DFT results

O6 Pb2 Ru1 Sr1(001) (#14), film 12.4 angstroms in thickness; SevenNet-l3i5 (machine-learned potential); surface energy 0.48 J m⁻²
Ga2 La1 Pd1 Pt1(100) (#129), film 8.6 angstroms in thickness; HSE12s (remark: doubtful: it includes the strain energy of another functional's geometry); surface energy 1.17 J m⁻²